First-principles data

Sr4NiPd3Se8 (C2/m, No. 12); DFT-r2SCAN; mean Pd–neighbor distance (4 nearest neighbors) 2.484 angstrom; mean Ni–neighbor distance (4 nearest neighbors) 2.377 angstrom
Cs2Rb2K4PdPt3Te8 (P1, No. 1); DFT-HSE06; mean Pd–neighbor distance (4 nearest neighbors) 2.657 angstrom
BaCu2PdO4 (Ama2, No. 40); DFT-r2SCAN; mean Pd–neighbor distance (4 nearest neighbors) 2.112 angstrom
Sr4Pd3AuZn4 (Pm, No. 6); DFT-r2SCAN; mean Pd–neighbor distance (4 nearest neighbors) 2.699 angstrom; mean Au–neighbor distance (4 nearest neighbors) 2.771 angstrom